DFT results

LDA predicts that Sc8P3S4O (space group R-3m) has an electronic DOS in a window of about ±0.4 eV centered on the Fermi energy of 0.413 states/eV per atom.
HSE06 predicts that a MnPRh(001) slab (space group No. 62) (film thickness 3.5 Å) has an electronic DOS in a window of about ±0.2 eV centered on the Fermi energy of 0.249 states/eV per atom, a spin polarization near the Fermi level of -20.00 % and a maximum local spin moment of 4.261 μ_B.
HSE06 gives Vac_F^0 (4-fold site) in orthorhombic CaF2 (in the calcium-rich limit, using a cell of 24 atoms) an E_form of 0.85 eV.
LDA predicts that In_Ge in GeH3K (space group No. 11) (site fraction 1/6) (remark: doubtful: it includes the strain energy of another functional's geometry) has a substitution energy E_sub of 1.26 eV.
r²SCAN gives a HfInNb(110) slab (space group No. 107) (film thickness 22.6 Å) an average nearest-neighbour interatomic distance of 2.922 Å, a slab thickness between the outermost nuclei of 20.84 Å and a shortest interatomic distance d_min of 2.827 Å.
SevenNet-l3i5 (machine-learned potential) predicts that ordered Nb3Se0.75S0.25 (space group No. 202) has a transverse elastic wave velocity in the polycrystal of 2.595 km s⁻¹ and a Debye characteristic temperature from elastic data of 339.2 K.
r²SCAN gives Nb3Pt2V3 (space group No. 155) a calculated band gap of 0.00 eV.
PBEsol predicts that CsLiTiF6 (space group P312) has a stiffness matrix element C13 of 15.68 GPa, a stiffness matrix element C33 of 41.29 GPa, a stiffness matrix element C44 of 11.47 GPa, a polycrystalline Poisson's ratio ν (Hill average) of 0.306, an isotropic aggregate V_P of 3.528 km s⁻¹ and a transverse elastic wave velocity in the polycrystal of 1.865 km s⁻¹.